Relaxed structures from a DFT study of La on Ga's site in GaAl3P4 (P-43m)

They can include metastable forms and reference structures, such as a clean host or a free molecule. Learned potentials proposed many of the starting structures, and made any amorphous part.

A periodic cell (Al18Ga5LaP24, charge -1, net moment 1 μB), relaxed in DD-RSH-CAM:
48
Lattice="-5.4726 -5.4726 5.4726 -5.4726 5.4726 5.4726 -5.4726 0 -10.9453" pbc="T T T"
P -9.382 3.919 -7.005
P -6.815 1.331 -6.901
P -9.599 -1.38 -6.814
Al -8.124 -2.679 -5.472
Ga -5.434 0.028 -5.521
Al -8.138 2.667 -5.486
P -6.779 -1.309 -4.116
P -9.568 1.372 -4.118
P -9.316 -3.879 -3.878
P -12.516 3.856 -3.879
Al -13.622 -0.017 -2.772
Al -8.195 0.026 -2.757
Al -2.78 -0.002 -2.812
Al -10.917 -2.676 -2.687
Al -5.466 -2.722 -2.748
Al -10.924 2.654 -2.672
P -4.074 -1.376 -1.393
P -6.836 1.394 -1.407
P -9.546 4.095 -1.392
P -6.798 -4.064 -1.326
P -9.56 -1.305 -1.342
P -12.307 1.322 -1.322
Ga -5.457 0.013 -0.073
Al -8.203 -2.703 -0.014
Al -8.202 2.727 -0.02
Ga -10.925 0.015 0.057
P -9.589 -4.071 1.317
P -6.836 -1.297 1.306
P -4.081 1.354 1.308
P -12.318 -1.374 1.372
P -9.553 1.394 1.388
P -6.853 4.085 1.366
Al -10.941 -2.726 2.713
Al -5.47 -2.643 2.653
Al -8.188 0.006 2.736
Al -5.456 2.709 2.685
Al -13.593 0.021 2.802
Al -2.803 -0.021 2.758
P -7.079 -3.843 3.827
P -9.625 -1.306 4.077
P -6.832 1.385 4.089
Al -8.269 -2.642 5.433
La -5.536 -5.391 5.495
Ga -10.965 0.004 5.501
Ga -5.48 0.003 5.458
Al -8.252 2.684 5.468
P -6.813 -1.382 6.808
P -9.594 1.335 6.867
